Simulation summary

SevenNet-0 (machine-learned potential) predicts that RbLaHfZrO6 [Cm] (1 + 1 superlattice) has an atomic volume of 15 A^3/atom.